First-principles data

compound, case, functional, remark, ¹¹B quadrupolar coupling constant CQ [MHz]
zinc-blende BN, "Co on the B site, charge 0, spin 1, about Cs symmetry, nucleus: B with 4 N at 1.53 to 1.58 Å, 2.6 Å from the atom with the most spin, mean of 2 alike", r²SCAN on HSE06 geometries, "the sign means little, as η is near 1", 0.22